Within DFT-HSE06, the (010) surface of FeCoPt2 in Cm (4.0 Å film) is found to have a magnetic moment of 1.68 μB/atom.

Ba2GaAl in R3m was studied in rev-vdW-DF2, where its electronic DOS in a window of about ±0.4 eV centered on the Fermi energy equals 0.845 states/eV per atom.

Within DFT-r2SCAN, Zn on the Tl site (6-fold site) in cesium thallium bromide Cs2Tl3Br5 in C2/m, monoclinic (substituted fraction x = 1/9) is found to have a substitution energy E_sub of 1.68 eV.

Within DFT-HSE06, the (100) surface of CaNiPN in P4/nmm (10.9 Å film) is found to have an electronic DOS in a window of about ±0.2 eV centered on the Fermi energy of 0.258 states/eV per atom.

Ga2Ag2SSe3 in C2, monoclinic was studied in DFT-r2SCAN, where its optical absorption threshold at 10 per micron equals 2.471 eV, its 589 nm reflectivity equals 25.70 %, its index of refraction at 589 nm equals 3.034, its optical extinction coefficient at a wavelength of 589 nm equals 0.249, its index of refraction at 193 nm equals 2.315 and its optical extinction coefficient at a wavelength of 193 nm equals 1.829.

Within MACE-MPA-0 (machine-learned potential), Au substituting for Co in Co2B in I4/mcm (1 in 16) is found to have a substitution energy E_sub of 2.00 eV.

Within MS-B86bl, ScLuS2Br2 in Pmm2, orthorhombic is found to have a directionally averaged hole effective mass (harmonic mean) of 0.517 m0.

Within SG4, a free-standing 2D crystal of Sb2SeTe2 in P2/m, monoclinic (2-layer) is found to have a VBM depth below vacuum of 4.81 eV.

Within AM05, In substituting for Ag in TiAg2 in P6/mmm (1 in 18) (remark: doubtful: it includes the strain energy of another functional's geometry) is found to have a substitution energy E_sub of -0.65 eV.

Within DFT-PBEsol, the rubidium tin zinc telluride Rb2SnZn2Te4 in C2/m, monoclinic is found to have a formation energy per atom of -0.61 eV/atom.

Within DD-RSH-CAM, baddeleyite-type TiO2 in P21/c, monoclinic is found to have a theoretical maximum gap around the Fermi energy of 4.657 eV and a theoretical E_gap (HOMO-LUMO) of 4.657 eV. Experimentally, TiO2 (phase not stated) has a band gap of 3.2 eV (pure).

Within DFT-PBEsol, a slab model of the (11-20) surface of intermetallic PtAg3 (roughly 8 Å in thickness, a {110} face of the cubic parent, outermost silver substituted with gold) is found to have a theoretical band gap Eg of 0.00 eV.